Simulation summary

amorphous SiO2 surface with Si-CH3 species at an areal density of 4.1 nm⁻², C atom (in C4H10Al; bonded to 2 H, C and Al; one of 2 alike) of reacted AlEt3 (split into C4H10Al (on O) and C2H5 (on Si)), surface coverage 0.69 nm⁻² by r2SCAN ΔSCF on r2SCAN+rVV10 geometries (remark: not checked against measurements; one small patch, and a learned potential made the glass; other products may be lower) → core-level C 1s binding-energy shift (relative to C bonded to 2 H, C and Al in gaseous AlEt3) -0.27 eV, initial-state part of the C 1s shift (relative to C bonded to 2 H, C and Al in gaseous AlEt3) 0.37 eV, final-state (screening) part of the C 1s shift (relative to C bonded to 2 H, C and Al in gaseous AlEt3) -0.64 eV
amorphous Al2O3 surface at a coverage of 7.2 OH per nm², C atom (bonded to O and 2 C; one of 2 alike) of intact adsorbed acetylacetone (enol), surface coverage 0.90 nm⁻² by HSE06 ΔSCF on r2SCAN+rVV10 geometries (remark: not checked against measurements; one small patch, and a learned potential made the glass; the surface is metastable, as it has a lower form; less sure, as electrons probably drifted into a level that the hole pulls down) → core-level C 1s binding-energy shift (relative to C bonded to O and 2 C in gaseous Hacac, 1.31, 1.38 and 1.49 Å from its heavy neighbours) 0.34 eV
Ru(0001), with a full layer of H in fcc hollows, C atom (in C9H24NO3Si, which has no bond to the surface; bonded to 2 H, N and C) of reacted (3-aminopropyl)triethoxysilane (turned into C9H24NO3Si (with H from the slab, with no bond to the surface)), coverage 0.63 per nm² by r2SCAN ΔSCF on r2SCAN+rVV10 geometries (remark: not checked against measurements; other products may be lower; the hole is probably overscreened in this small cell) → core-level C 1s binding-energy shift (relative to C bonded to 2 H, N and C in gaseous APTES, after adding the adsorbate-free surface's work function) 1.44 eV, final-state (screening) part of the C 1s shift (relative to C bonded to 2 H, N and C in gaseous APTES, after adding the adsorbate-free surface's work function) -1.47 eV
hydroxylated m-HfO2(-111) with terminal and bridging OH coverages of 2.3 and 2.3 nm⁻², C atom (in C8H11O2Si; bonded to 3 H and O; one of 2 alike) of the adsorbed product of the step O-H* + SiPh(OMe)3 → O-SiPh(OMe)2* + MeOH, surface coverage 0.76 nm⁻² by r2SCAN ΔSCF on r2SCAN+rVV10 geometries (remark: not checked against measurements; the product may have lower forms) → core-level C 1s binding-energy shift (relative to C bonded to 3 H and O in gaseous SiPh(OMe)3) -1.18 eV, initial-state part of the C 1s shift (relative to C bonded to 3 H and O in gaseous SiPh(OMe)3) 0.14 eV, final-state (screening) part of the C 1s shift (relative to C bonded to 3 H and O in gaseous SiPh(OMe)3) -1.32 eV